DFT results

| formula | space group | measured | method | formation energy [eV per atom] |
|---|---|---|---|---|
| B-niobium(V) oxide | C2/c, No. 15 | Nb2O5 (phase not stated): formation enthalpy = -463.2 kcal/mol (298 K) | DFT-HSE06 | -2.73 |
| orthorhombic CsCuSiTe3 | C2221, No. 20 | - | r²SCAN+rVV10 | -0.47 |
| orthorhombic CsPt10As3 | Amm2, No. 38 | - | DFT-r2SCAN | -0.27 |
| tetragonal LiNi2P2 | I4/mmm, No. 139 | - | DFT-r2SCAN | -0.65 |